| Compound | System | Functional | Remark | Shortest Ir–Ir bond length [angstrom] | Maximum Ir–Ir bond length [angstrom] | Ir–Se bond length to the adsorbate [angstrom] |
|---|---|---|---|---|---|---|
| bare Ir(111) | surface Ir atom (bonded to 9 Ir, and to Se of the adsorbate; 0.1 Å above the adsorbate-free surface's top heavy atom) beside intact adsorbed H2Se, coverage 0.98 per nm² | r2SCAN+rVV10 | at best metastable, as a reacted form is lower | 2.73 | 2.74 | 2.45 |